DFT results

| Formula | Case | Theory | Remark | Result |
|---|---|---|---|---|
| RuO$_2$(110)-supported Rh_6 cluster (bare support) | most favorable adsorption geometry found, cluster unreacted with the surface | PBEsol | the same calculation in r2SCAN+rVV10 missed its lab check; the slab's magnetism may be an artefact | energy per atom relative to the bulk metal 1.49 eV; binding energy per atom against free atoms (positive if bound) 5.18 eV; energy to split into adsorbed clusters of 4 and 2 atoms 1.59 eV; energy to split into adsorbed clusters of 3 and 3 atoms 2.34 eV |
| a 4-atom Mo cluster on a free monolayer of MoS2, with one top S in 16 missing | lowest form found, unreacted with the surface | PBEsol | the same calculation in r2SCAN+rVV10 missed its lab check; rests on an intact structure that is metastable against reacting with the surface | energy per atom relative to the bulk metal 2.31 eV; binding energy per atom against free atoms (positive if bound) 4.81 eV |
| a 5-atom W cluster on bare TiN(111), ending in Ti | lowest form found, unreacted with the surface | RPBE | the same calculation in r2SCAN+rVV10 missed its lab check; the slab's magnetism may be an artefact | energy per atom relative to the bulk metal 1.36 eV; binding energy per atom against free atoms (positive if bound) 6.30 eV; energy to split into adsorbed clusters of 3 and 2 atoms 1.33 eV |
| 5-atom Cu cluster on H-passivated Si(111) with one H per surface Si atom | most favorable adsorption geometry found, cluster unreacted with the surface | rev-vdW-DF2 | the same calculation in r2SCAN+rVV10 missed its lab check; a larger cell may hold a lower, longer shape; rests on an intact structure that is metastable against reacting with the surface | energy per atom relative to the bulk metal 1.40 eV; binding energy per atom against free atoms (positive if bound) 2.20 eV; energy to split into adsorbed clusters of 3 and 2 atoms 1.52 eV |
| a 3-atom Co cluster on bare GaAs(110) | lowest form found, including any reaction with the surface | r2SCAN+rVV10 | this method missed its lab check; an atom lies within the surface; it reacts with the surface, and a lower structure may well be missing; its magnetic state differs between methods; the reference is hcp Co, though this method puts fcc lower | energy per atom relative to the bulk metal 1.29 eV |
| Co_5 cluster supported on a WSe$_2$ monolayer | most favorable adsorption geometry found, cluster unreacted with the surface | r2SCAN+rVV10 | this method missed its lab check; rests on an intact structure that is metastable against reacting with the surface; the reference is hcp Co, though this method puts fcc lower | energy per atom relative to the bulk metal 2.30 eV |
| 4-atom Co cluster on the Ru(0001) surface | most favorable adsorption geometry found, cluster unreacted with the surface | r2SCAN+rVV10 | this method missed its lab check; the program warned about an electronic state; the reference is hcp Co, though this method puts fcc lower | energy per atom relative to the bulk metal 0.55 eV |
| supported Pt_3 cluster on bare m-HfO$_2$(-111) | most favorable adsorption geometry found, cluster unreacted with the surface | r2SCAN+rVV10 | this method missed its lab check | energy per atom relative to the bulk metal 1.88 eV; binding energy per atom against free atoms (positive if bound) 4.23 eV |
| cluster of 2 molybdenum atoms on a (100)-oriented Si$_{0.5}$Ge$_{0.5}$ substrate whose (2×1) surface is passivated with one H per dimer atom | lowest-energy structure found, surface reactions included | r2SCAN+rVV10 | this method missed its lab check; it reacts with the surface, and a lower structure may well be missing | energy per atom relative to the bulk metal 2.53 eV; binding energy per atom against free atoms (positive if bound) 3.46 eV |
| GaN(10-10)-supported Co_4 cluster (bare support) | most favorable adsorption geometry found, cluster unreacted with the surface | r2SCAN+rVV10 | this method missed its lab check; the flat form isn't level; the reference is hcp Co, though this method puts fcc lower | energy per atom relative to the bulk metal 1.46 eV |
| a 5-atom Mo cluster on β-Si3N4(10-10) with 4.5 NH2 and 4.5 NH per nm² | lowest form found, unreacted with the surface | PBEsol | the same calculation in r2SCAN+rVV10 missed its lab check | energy per atom relative to the bulk metal 2.86 eV; binding energy per atom against free atoms (positive if bound) 4.26 eV |
| 5-atom Co cluster on the Mo(110) surface | most favorable adsorption geometry found, cluster unreacted with the surface | r2SCAN+rVV10 | this method missed its lab check; its magnetic state differs between methods; the reference is hcp Co, though this method puts fcc lower | energy per atom relative to the bulk metal 0.36 eV |
| a 4-atom Ru cluster on α-cristobalite SiO2(101) with 4.9 single silanols per nm² | lowest form found, unreacted with the surface | r2SCAN+rVV10 | this method missed its lab check; rests on an intact structure that is metastable against reacting with the surface | energy per atom relative to the bulk metal 3.59 eV; binding energy per atom against free atoms (positive if bound) 3.08 eV; energy to split into adsorbed clusters of 2 and 2 atoms 4.18 eV |
| ZnO(10-10)-supported Ru_3 (clean surface, wurtzite phase) | most favorable adsorption geometry found, cluster unreacted with the surface | r2SCAN+rVV10 | this method missed its lab check; the flat form isn't level | energy per atom relative to the bulk metal 2.84 eV; binding energy per atom against free atoms (positive if bound) 3.83 eV |
| a 3-atom Co cluster on bare InP(110) | lowest form found, including any reaction with the surface | r2SCAN+rVV10 | this method missed its lab check; an atom lies within the surface; it reacts with the surface, and a lower structure may well be missing; the reference is hcp Co, though this method puts fcc lower | energy per atom relative to the bulk metal 1.07 eV |
| IrO$_2$(110)-supported Ir_2 cluster (bare support) | most favorable adsorption geometry found, cluster unreacted with the surface | r2SCAN+rVV10 | this method missed its lab check; the thin slab distorts | energy per atom relative to the bulk metal 2.19 eV; binding energy per atom against free atoms (positive if bound) 5.39 eV |
| a 2-atom Au cluster on monolayer 1T-HfS2 | lowest form found, unreacted with the surface | rev-vdW-DF2 | the same calculation in r2SCAN+rVV10 missed its lab check | energy per atom relative to the bulk metal 1.53 eV; binding energy per atom against free atoms (positive if bound) 1.84 eV |
| a 3-atom Pd cluster on Cu(100) | lowest form found, unreacted with the surface | r2SCAN+rVV10 | this method missed its lab check; this method wrongly makes the bulk metal magnetic | energy per atom relative to the bulk metal 0.26 eV |
| 6-atom Pd cluster on the Ta(110) surface | most favorable adsorption geometry found, cluster unreacted with the surface | RPBE | the same calculation in r2SCAN+rVV10 missed its lab check; this method wrongly makes the bulk metal magnetic | energy per atom relative to the bulk metal -1.19 eV |
| ZrN(100)-supported Co_5 cluster (bare support) | most favorable adsorption geometry found, cluster unreacted with the surface | r2SCAN+rVV10 | this method missed its lab check; the reference is hcp Co, though this method puts fcc lower | energy per atom relative to the bulk metal 1.11 eV |
| supported Ru_5 cluster on hydroxylated α-Al$_2$O$_3$(0001) at a bridging-OH density of 15.3 nm⁻² | most favorable adsorption geometry found, cluster unreacted with the surface | PBEsol | the same calculation in r2SCAN+rVV10 missed its lab check | energy per atom relative to the bulk metal 3.36 eV; binding energy per atom against free atoms (positive if bound) 4.41 eV; energy to split into adsorbed clusters of 3 and 2 atoms 5.67 eV |
| a 4-atom Ru cluster on bare monoclinic ZrO2(-111) | lowest form found, unreacted with the surface | r2SCAN+rVV10 | this method missed its lab check | energy per atom relative to the bulk metal 2.67 eV; binding energy per atom against free atoms (positive if bound) 4.00 eV; energy to split into adsorbed clusters of 2 and 2 atoms 2.28 eV |
| Pd_3 cluster on graphene | most favorable adsorption geometry found, cluster unreacted with the surface | r2SCAN+rVV10 | this method missed its lab check; this method wrongly makes the bulk metal magnetic | energy per atom relative to the bulk metal 2.44 eV |
| a 3-atom Co cluster on Co(0001) | lowest form found, unreacted with the surface | r2SCAN+rVV10 | this method missed its lab check; the reference is hcp Co, though this method puts fcc lower | energy per atom relative to the bulk metal 0.73 eV |